Computed values

r2SCAN+rVV10 predicts that the Hf$_{4}$NbN$_{4}$(001) surface (space group I4/m, No. 87) (9.1 Å thick film) has a work function of 3.02 eV.
GGA-PBEsol gives the SrZrPI(11$\bar{2}$0) surface (space group R3m, No. 160) (4.0 Å thick film) a work function of 2.77 eV.
r2SCAN+D3(BJ) gives a neutral Te vacancy (site 2 of 2) in Hf3PtS4Te4 (space group P2/m) (24-atom cell) a mean outward shift of the defect site's first shell of neighbours of 0.279 Å and a largest shift of a host atom of 0.369 Å.
PBE0-1/3 predicts that a chromium substitutional on vanadium in TaVO$_{5}$ (space group Pnma, No. 62) (1 in every 4 substituted) has a theoretical gap between filled and empty levels of 3.693 eV, a net spin moment of the cell of 1 μB and a largest spin moment on one atom of 0.969 μB.
PET-MAD-S 1.6 (machine-learned potential) predicts that the AgSn$_{5}$Sb$_{4}$(100) surface (space group I4/mmm, No. 139) (12.0 Å thick film) has a surface energy of 0.25 J/m².
r²SCAN predicts that Y$_{2}$Ni$_{6}$AlTl$_{3}$ (space group C2/m, No. 12) has a mean distance from Al to its 8 nearest neighbours of 2.563 Å and a mean distance from Tl to its 8 nearest neighbours of 2.735 Å.
r²SCAN gives a tungsten substitutional on mercury in wurtz-stannite Cu$_{2}$HgSiSe$_{4}$ (1 in every 4 substituted) a net spin moment of the cell of 1.926 μB and a largest spin moment on one atom of 1.051 μB.
r2SCAN+D3(BJ) gives an iodine substitutional on tellurium in V$_{2}$Te (space group P4/nmm, No. 129) (1 in every 8 substituted) a substitution energy of 0.67 eV.
HISS gives the (101) surface of Sc4Rh5In (space group P4/mmm) (12.6 Å film) a work function of 3.26 eV.
HSE predicts that the Ti$_{6}$BP$_{2}$(10$\bar{1}$0) surface (space group P$\bar{6}$2m, No. 189) (11.3 Å thick film) (remark: doubtful: it includes the strain energy of another functional's geometry) has a surface energy of 2.53 J/m².
PBEsol+SOC predicts that ErOs$_{2}$Si$_{2}$ (space group I4/mmm, No. 139) has a density of states within about 0.2 eV of the Fermi level of 1.704 states/eV per atom, a largest spin moment on one atom of 2.431 μB and a largest orbital moment on one atom, in size of 3.762 μB. In experiments on it, the ordered moment is 8.24 μB (for Er).
SCAN+rVV10 gives a nanosheet of ordered Sn$_{0.75}$Ge$_{0.25}$SSe an electron affinity of 5.46 eV.